At the GGA-PBEsol level, Li3LaBi2 (space group C2/m) (remark: doubtful: the gap is so narrow that the bands may be crossed or inverted) shows a calculated band gap of 0.09 eV.
At the HSE level, UPtSn (space group P-62m) shows a calculated band gap of 0.00 eV.